According to rev-vdW-DF2//r2SCAN+rVV10, CF4 adsorbed on F-terminated Si(100)-(2×1) with one F per dimer atom (coverage 0.85 × 10¹⁴ cm⁻², molecular state) (remark: not checked against measurements) has an electronic adsorption energy ΔE_ads, exothermic negative of -0.17 eV. At the r2SCAN+rVV10//rev-vdW-DF2 level, CH3C(CH3)NH bound to the silicon-terminated (10-11) face of hexagonal-phase MoSi2 (remark: the same calculation in rev-vdW-DF2 missed its lab check) shows an adsorbate binding energy (negative = attractive) of -2.12 eV and a formation energy E_f with respect to gaseous CH4, NH3 and H2 of 1.40 eV. At the RPA@PBEsol//r2SCAN+rVV10 level, ZrCl4 on an unpassivated Ge(100) wafer surface, p(2×2) with buckled dimers (coverage 0.78 × 10¹⁴ cm⁻², molecular state) (remark: not checked against measurements) shows an electronic adsorption energy ΔE_ads, exothermic negative of -1.15 eV. According to optB88-vdW//rev-vdW-DF2, CH3CH2CH2CH3(ads) on Ru(10-15) (remark: the same calculation in rev-vdW-DF2 missed its lab check) has an adsorbate binding energy (negative = attractive) of -0.81 eV and a formation energy ΔE_f with respect to gaseous CH4 and H2 of 1.15 eV. At the rev-vdW-DF2 level, Co(acac)2 adsorbed on Al/Co-terminated CoAl(110) precovered with 5.0 CH3 per nm² (1.6 nm² cell, acac: acetylacetonate) (remark: this method missed its lab check on clean surfaces) shows an adsorbate binding energy (negative = attractive) of -1.03 eV. According to r2SCAN+rVV10//rev-vdW-DF2, cod adsorbed on Si-terminated PtSi(011) (axes b < a < c) (cod: 1,5-cyclooctadiene) (remark: the same calculation in rev-vdW-DF2 missed its lab check) has an adsorbate binding energy (negative = attractive) of -2.31 eV and a formation energy ΔE_f with respect to gaseous CH4 and H2 of 6.90 eV. According to RPBE-D3//r2SCAN+rVV10, OH adsorbed on fluorinated rutile SnO2(110), with 4.7 terminal F and 4.7 bridging F per nm² (coverage 0.78 per nm², intact) (remark: not checked against measurements; depends on the slab's thickness) has an electronic adsorption energy ΔE_ads, exothermic negative of -0.27 eV. According to RPBE-D3//r2SCAN+rVV10, SiCl4 adsorbed on β-Si3N4(0001) carrying 6.0 Cl atoms and 6.0 NH groups per square nanometre (coverage 0.67 × 10¹⁴ cm⁻², molecular state) (remark: not checked against measurements) has an electronic adsorption energy ΔE_ads, exothermic negative of -0.30 eV. According to ωB97M-V//r2SCAN+rVV10, octafluorocyclobutane adsorbed on α-cristobalite SiO2(101) with 4.9 single silanols per nm² (coverage 0.61 × 10¹⁴ cm⁻², molecular state) (remark: the same calculation in r2SCAN+rVV10 missed its lab check) has an electronic adsorption energy ΔE_ads, exothermic negative of -0.44 eV. According to r2SCAN+rVV10//rev-vdW-DF2, Al(EtCp)Cl2 adsorbed on Al/Ni-terminated NiAl(110) (remark: the same calculation in rev-vdW-DF2 missed its lab check) has an adsorbate binding energy (negative = attractive) of -1.76 eV and an E_f (vs. Al(s), CH4(g), HCl(g), H2(g)) of 3.69 eV. At the r2SCAN+rVV10 level, Hf(NMe2)4 adsorbed on amorphous Si2N2O with 1.7 NH2, 3.4 OH and 3.4 NH per nm² (coverage 0.85 × 10¹⁴ cm⁻², molecular state) (remark: not checked against measurements; one small patch, and a learned potential made the glass; the surface is metastable, as it has a lower form) shows an electronic adsorption energy ΔE_ads, exothermic negative of -1.38 eV. According to rev-vdW-DF2//r2SCAN+rVV10, SiH3(NMe2) adsorbed on bare monoclinic ZrO2(-111) (coverage 0.75 per nm², intact) (remark: not checked against measurements) has an electronic adsorption energy ΔE_ads, exothermic negative of -1.36 eV. At the rev-vdW-DF2//r2SCAN+rVV10 level, adsorbed SiI4 on amorphous Al2O3 at an OH coverage of 7.2 groups per nm² (coverage 0.90 × 10¹⁴ cm⁻², molecular state) (remark: not checked against measurements; one small patch, and a learned potential made the glass; the surface is metastable, as it has a lower form; at best metastable, as a reacted form is lower in r2SCAN+rVV10) shows an electronic adsorption energy ΔE_ads, exothermic negative of -0.65 eV. At the vdW-DF2 level, SiMe3(NEt2) adsorbed on bare RuO2(110) (coverage 0.85 × 10¹⁴ cm⁻², molecular state) (remark: the same calculation in r2SCAN+rVV10 missed its lab check; at best metastable, as a reacted form is lower in r2SCAN+rVV10) shows an electronic adsorption energy ΔE_ads, exothermic negative of -1.22 eV. At the rev-vdW-DF2 level, HNMe2 adsorbed on bare Pt(111) (coverage 0.94 per nm², intact) (remark: the same calculation in r2SCAN+rVV10 missed its lab check) shows an electronic adsorption energy ΔE_ads, exothermic negative of -1.48 eV. At the RPBE-D3//r2SCAN+rVV10 level, Si2Cl6 adsorbed on amorphous HfO2 with 6.7 OH per nm² (coverage 0.84 per nm², intact) (remark: not checked against measurements; one small patch, and a learned potential made the glass; at best metastable, as a reacted form is lower in r2SCAN+rVV10) shows an electronic adsorption energy ΔE_ads, exothermic negative of -1.17 eV.